First-principles data

formula; case; method; remark; result
hydroxylated monoclinic HfO2(-111), with 2.3 terminal OH and 2.3 bridging OH per nm²; "band of the C-N stretch of NH bonded to C and Hf (mixed with the bend of CH bonded to two C; one mode per cell) at the reacting site after the step OH* + aniline → NHPh* + H2O, 1.3 nm² cell"; r2SCAN+rVV10; the product may have lower forms; fraction of the band's vibrational character from the assigned motion 64 %
non-crystalline Ga-Zn oxide of metal composition Ga:Zn = 1:5; "O atom (neighbours Zn at 1.94 Å (which has 4 O), Zn at 1.96 Å (3 O), Zn at 1.99 Å (4 O), Zn at 1.99 Å (4 O); 2.91 Å from the defect) at an O vacancy holding one H (charge 0; as H on metal; the missing O was bonded to 4 Zn; nearest metals Zn at 2.0 Å, Zn at 2.0 Å, Zn at 2.1 Å, Zn at 2.3 Å and Zn at 3.5 Å)"; LAK on r2SCAN geometries; "not checked against measurements; a learned potential made the glass; it may ionize in a larger cell; this form is never the stable one in HSE06"; "¹⁷O isotropic hyperfine coupling constant -53.9 MHz; smallest-magnitude ¹⁷O A-tensor principal component -47.6 MHz; intermediate-magnitude principal value of the ¹⁷O hyperfine tensor -47.8 MHz; largest-magnitude principal value of the ¹⁷O hyperfine tensor -66.2 MHz"
ferroelectric Pca2_1 Hf0.5Zr0.5O2(001) film sandwiched between Ti-terminated TiN(111) electrodes under short-circuit conditions; 8 cation planes thick, ordered alloy, rock-salt TiN strained to fit the film, abrupt single-domain model, polarization counted from cubic fluorite, with Zr in place of all the outermost cations at its top interface, polarized away from the top interface; LDA on r2SCAN+rVV10 geometries; "not checked against measurements; the film became distorted at an interface; the reference film became distorted at an interface"; top-interface n-type SBH change from its stoichiometric value 0.05 eV
a single Na adatom on Ir(111); -; r2SCAN+rVV10; this method missed its lab check on metal adatoms; adsorption energy relative to the free atom (negative = bound) -2.853 eV
p(2×1)-O/W(110) (0.5 ML, threefold hollow); "surface O atom (bonded to 3 W, and to Hf of the adsorbate; 0.1 Å above the adsorbate-free surface's top heavy atom; one of 2 alike) beside reacted HfCl4 (split into Cl3Hf (on O and W) and Cl (on W)), surface coverage 0.88 nm⁻²"; r2SCAN on r2SCAN+rVV10 geometries; other products may be lower; "Bader atomic charge q(O) in the electronic ground state -1.24 e; O Bader charge (core-hole state, incl. hole charge) -0.82 e; peak-to-peak variation of the initial-state oxygen 1s shift among like atoms 0.26 eV"
monoclinic zirconium dioxide; N–Mg defect pair (N_O–Mg_Zr), charge +3, on the O site with 3 Zr at 2.05 to 2.16 Å, atom: O with 1 N at 1.28 Å, 1 Mg at 2.24 Å and 2 Zr at 2.44 to 2.59 Å, 1.3 Å from the defect; r2SCAN ΔSCF; "such values missed their lab check; less sure, as charge may have moved towards the hole"; "O 1s BE shift referenced to the same crystallographic site in the pristine host 4.45 eV; ΔEB(O 1s) relative to the perfect-crystal O site average 4.23 eV; final-state relaxation contribution to the O 1s BE shift from the perfect-lattice value at the same site -0.02 eV"
formation of neutral [Fe(C2H6O7P2)(H2O)4] plus H2O and H⁺ from the [Fe(C2H7O7P2)(H2O)5]⁺ cation in water; ligand, in any protonation state: 1-hydroxyethane-1,1-diphosphonate; PBE0-D3(BJ)/SMD//B3LYP-D4 with 12 explicit outer waters; "the same calculation in ωB97M-V/SMD missed its lab check; the method's mean absolute error on like measurements is 2.2 log units"; acid dissociation constant (pKa) at 25 °C 0.3
Mn substituting for Al at the coincidence interface of Al3Sc(111) with Ti-terminated TiN(111); one solute atom per 0.87 nm², matched at 1:4 surface cells, rotated by 0°, TiN strained by -3.4% and -3.4%; r2SCAN; "this method missed its lab check; an idealized interface, with no sites tried inside the TiN; the conductor would break within itself first"; "solute-induced change in the work of separation per solute atom in the Rice-Wang model, solute on the Al3Sc side after fracture (negative = embrittling) 0.13 eV; solute-induced change in the work of separation per unit area, with the solute left on the Al3Sc fracture surface 0.02 J/m2"